First-principles data

rev-vdW-DF2 on r2SCAN+rVV10 geometries predicts that one Ne atom on free-standing graphene with a divacancy whose 4 rim atoms each carry one H (remark: r2SCAN+rVV10 missed its lab check on the few such cases measured; partly strain, at r2SCAN+rVV10's lattice constant) has an energy relative to the free gas (at the transition state for passing through) of 3.17 eV and a barrier to pass through the sheet from its physisorption well of 3.21 eV.
RPBE-D3(0) on r2SCAN+rVV10 geometries predicts that one HF molecule on free-standing graphene with a trivacancy (remark: r2SCAN+rVV10 missed its lab check on the few such cases measured; bonds of the sheet break open; one such state, which may not be the lowest) has an energy relative to the free gas (dissociated and chemisorbed) of -1.40 eV.